amorphous indium zinc oxide (In:Zn = 1:2 in atomic ratio) with interstitial hydrogen, charge -1, as a hydroxyl whose O is bonded to Zn at 1.93 Å, In at 2.27 Å, Zn at 2.36 Å, with the next O 1.68 Å from H by r²SCAN (remark: a learned potential made the glass; this method's wavenumbers just missed their lab check) -> harmonic O-H stretching frequency 3245 1/cm, d_O-H 0.986 Å, QTAIM charge of H 0.59 e
zinc-blende AlP (F-43m), B on Al's site, neutral, 1e20 defects/cm³, 300 K, relaxation-time approximation by HSE06 (partly with r²SCAN force constants) + T-matrix and Boltzmann transport (remark: the same calculation in r2SCAN missed its lab check) -> frequency up to which the spectral thermal conductivity integrates to 50% of κ_lat 2.4 THz, phonon MFP at 50% thermal conductivity accumulation 380 nm
one Mg atom on free-standing graphene with a Stone-Wales defect, at the transition state for passing through by r²SCAN+rVV10 -> d⊥ from the sheet mid-plane 0.33 Å, Bader effective charge of Mg, positive for electron loss 1.65 e, Hirshfeld atomic spin moment, Mg 0.06 μ_B, spin moment of the whole cell (N↑ − N↓) 0 μ_B, nearest-neighbor Mg–C distance 1.99 Å, ΔE_def(sheet) 7.87 eV
amorphous SiO2 with 4.1 OH per nm², carrying the product of O-H* + MoO2Br2 → O-MoO2Br* + HBr, reaction MoO2Br* + H2 → MoHOBr(OH)*, 1.45 nm² cell, gas at 10 Pa by transition-state theory on ωB97M-V//r²SCAN+rVV10 (remark: not checked against measurements; a lower path may exist; one patch of a glass that a learned potential made; the slab has a lower form; with estimated vibrations) -> log10(k/s⁻¹) from the adsorbed state at 250 °C -4.2
amorphous InZnO_x (In/Zn = 2/1), O atom (bonded to 3 In and 1 Zn; to 2 In and 1 Zn without the defect; 2.87 Å from the defect) at an O vacancy (charge +2; the missing O was bonded to 3 In and 1 Zn; nearest metals Zn at 1.9 Å, In at 2.1 Å, In at 2.4 Å, In at 2.9 Å and In at 3.3 Å) by LAK on r²SCAN geometries (remark: such values missed their lab check; a learned potential made the glass; includes a lasting rearrangement of the glass; the sign means little, as η is near 1) -> ¹⁷O quadrupolar coupling constant C_Q 1.93 MHz
gaseous InMe2(PH3), name: dimethyl(phosphine)indium by CCSD(T)//ωB97X-D3(BJ) (remark: not checked against measurements) -> vertical ionisation energy (VIE) 6.13 eV, adiabatic ionization potential 5.27 eV, EA (vertical) 0.62 eV, adiabatic electron affinity (AEA) with the anion as a loose complex of fragments 1.21 eV, anion VDE (anion is a weakly bound complex of fragments) 1.63 eV
clean silicon (001) surface with a 2×1 reconstruction, reaction GeCl2(g) → GeCl2* (addition to dangling bonds; the Ge atom bridges the two sites) at neighbouring atoms of two dimers in one row (bare Si and bare Si), 2.36 nm² cell by r²SCAN+rVV10 (remark: not checked against measurements; a state with two lone dangling bonds may have a lower, spin-polarized form) -> E(product) − E(separated reactants) -2.03 eV
zinc blende AlN with Zn on 16.7% of the cation sites and Zr on 16.7% of the cation sites, stress-free, one quasi-random Al32Zn8Zr8N48 cell by HSE06 on r²SCAN+rVV10 geometries (remark: not checked against measurements) -> relative energy (wurtzite phase = 0) 43.7 meV per formula unit